Formula	Case	Theory	Remark	Result
the gas-phase reaction HfPhCl3 → HfCl3 + Ph	-	CCSD(T)//PBE0-D3(BJ)	not checked against measurements	bond dissociation enthalpy at 298 K 364.0 kJ/mol
gas-phase reaction SnH3(OMe) → SnH3 + OMe	-	r2SCAN-D4//PBE0-D3(BJ)	not checked against measurements	bond dissociation enthalpy at 298 K 295.6 kJ/mol
the gas-phase reaction AlF2Cl → AlF2 + Cl	-	PBE0-D3(BJ)	not checked against measurements	bond dissociation enthalpy at 298 K 471.9 kJ/mol; reaction entropy at 298 K and 1 bar 132 J/(mol K)
gas-phase reaction BH2(iPr) → BH2 + iPr	-	ωB97M-V//PBE0-D3(BJ)	not checked against measurements	bond dissociation enthalpy at 298 K 417.9 kJ/mol; Gibbs energy of reaction at 298 K and 1 bar 366 kJ/mol; Gibbs energy of reaction at 500 K and 1 bar 332 kJ/mol; Gibbs energy of reaction at 700 K and 1 bar 297 kJ/mol
the gas-phase reaction MoMeCl5 → MoCl5 + Me	-	ωB97M(2)//PBE0-D3(BJ)	-	bond dissociation enthalpy at 298 K 62.6 kJ/mol
gas-phase reaction ScPhCl2 → ScCl2 + Ph	-	PBE0-D3(BJ)	not checked against measurements	bond dissociation enthalpy at 298 K 322.1 kJ/mol; reaction entropy at 298 K and 1 bar 156 J/(mol K)
gas-phase reaction Ti(NMe2)3(OSiH3) → Ti(NMe2)2(OSiH3) + NMe2	-	PBE0-D3(BJ)	not checked against measurements	bond dissociation enthalpy at 298 K 311.0 kJ/mol; reaction entropy at 298 K and 1 bar 202 J/(mol K)
gas-phase reaction VFCl3 → VCl3 + F	-	ωB97M-V//PBE0-D3(BJ)	unsure, as CCSD(T) disagrees	bond dissociation enthalpy at 298 K 422.3 kJ/mol; Gibbs energy of reaction at 298 K and 1 bar 383 kJ/mol; Gibbs energy of reaction at 500 K and 1 bar 355 kJ/mol; Gibbs energy of reaction at 700 K and 1 bar 328 kJ/mol
gas-phase reaction Ta(O)Me3 → Ta(O)Me2 + Me	-	CCSD(T)//PBE0-D3(BJ)	-	bond dissociation enthalpy at 298 K 336.3 kJ/mol
gas-phase reaction Co(C2Me2)(CO)2(NO) → Co(C2Me2)(CO)(NO) + CO	C2Me2: 2-butyne	r2SCAN-D4//PBE0-D3(BJ)	this method missed its lab check; the functionals disagree widely; the program warned about an electronic state	bond dissociation enthalpy at 298 K 101.3 kJ/mol
the gas-phase reaction In(NMe2)2(OH) → In(NMe2)(OH) + NMe2	-	PBE0-D3(BJ)	not checked against measurements	bond dissociation enthalpy at 298 K 203.0 kJ/mol; reaction entropy at 298 K and 1 bar 180 J/(mol K)
gas-phase reaction MgCp2(NH3) → MgCp2 + NH3	-	CCSD(T)//PBE0-D3(BJ)	not checked against measurements	bond dissociation enthalpy at 298 K 33.6 kJ/mol